Computed values

r²SCAN+rVV10 gives pseudomorphic Ti on Rh(100) (3 monolayers) a work function Φ of 4.24 eV, a minimum first-layer–substrate Rh distance of 2.67 Å, a magnitude of the topmost atomic layer's Hirshfeld magnetic moment per atom (spin only) of 1.18 μ_B and an εd − EF (top layer) of 1.39 eV.